DFT results

the reaction cyclo[C(CH2CH3)(O)CHCHCHCHCH]* → PhEt* + O* on Mo(321) (PhEt: ethylbenzene) was studied in harmonic transition-state theory on RPBE//rev-vdW-DF2, where its log10(kf/s⁻¹) at 200 °C equals 7.2, its log10(kf/s⁻¹) at 300 °C equals 8.2, its log10(kf/s⁻¹) at 400 °C equals 8.9 and its log10(k_rev/s⁻¹) at 300 °C, per site at unit coverages equals -5.6.
Within harmonic transition-state theory on rev-vdW-DF2, the reaction Ru(tmm)(CO)3* + O* → Ru(CO)3* + CH2C(CH2)CH2O* on Ru(0001) (tmm: trimethylenemethane) (remark: this method missed its lab check on barriers; DFT didn't follow the whole path) is found to have a log10 of the forward reaction rate per site in s⁻¹ at unit coverages and 200 °C of -5.8, a log10 of the forward reaction rate per site in s⁻¹ at unit coverages and 300 °C of -2.5, a log10 of the forward reaction rate per site in s⁻¹ at unit coverages and 400 °C of -0.2 and a log10(k_rev/s⁻¹) at 300 °C, per site at unit coverages of -1.7.